First-principles data

| Formula | Space group | System | Method | Remark | Surface energy γ [J m-2] |
|---|---|---|---|---|---|
| (110) TaRu₃Al₂ surface | P4/mmm | 4.3 Å slab | hybrid DFT (HSE06) | doubtful: it includes the strain energy of another functional's geometry | 2.84 |
| HfNbTi2O8 | Cmmm | (100) surface, 9.9 Å film | hybrid DFT (HSE06) | doubtful: it includes the strain energy of another functional's geometry | 0.89 |
| Pu (plutonium) | Fddd | (010) surface, 6.9 Å slab | optB86b-vdW | doubtful: it includes the strain energy of another functional's geometry | 2.45 |
| (112̄0) RaCd₂Sb₂ surface | P3̄m1 | 12.0 Å slab | HISS+SOC | doubtful: it includes the strain energy of another functional's geometry | 0.45 |
| (001) Ra₂PdO₃ surface | Immm | 6.7 Å slab | hybrid DFT (HSE06) | - | 0.36 |
| (112̄0) SrCuBi surface | P6₃/mmc | 4.6 Å slab | MACE-MPA-0 (machine-learned potential) | - | 0.61 |
| KGdTe4 | P4/nbm | (100) surface, 13.5 Å film | PET-OMat-S+D3(BJ) (machine-learned potential) | - | 0.59 |
| (101̄0) UHg₂ surface | P6/mmm | 8.8 Å slab | DFT (r2SCAN) | - | 1.00 |
| (100) rutile germania surface | P4₂/mnm | 6.6 Å slab | rigid-ion Morse (force field) | - | 2.10 |
| In4AsSb3 | C2/m | (010) surface, 10.4 Å film | PET-OMat-S (machine-learned potential) | - | 0.32 |
| LiCdInSe3 | Cm | (010) surface, 4.2 Å film | r2SCAN+SOC | doubtful: it includes the strain energy of another functional's geometry | 0.34 |
| (101̄0) Li₃LaAs₂ surface | P3̄m1 | 14.9 Å slab | DFT (PBEsol) | - | 1.18 |
| (110) TiAg₂Al surface | P4/mmm | 8.4 Å slab | DFT (PBEsol) | - | 1.41 |
| (101̄0) Sc₂Pt₃Sn surface | P3̄m1 | 11.9 Å slab | DFT (r2SCAN) | - | 1.20 |
| (101̄0) Sc₂Au₃In surface | P3̄m1 | 4.1 Å slab | hybrid DFT (HSE06) | doubtful: it includes the strain energy of another functional's geometry | 1.19 |
| (001) ordered Ga₀.₅Al₀.₅P surface | P2/m | 19.4 Å slab | PET-MAD-S 1.6 (machine-learned potential) | - | 0.40 |